At the HSE06 level, CdGa₄P₄Se (space group Cm) shows a volume of 21.8 Å³ per atom.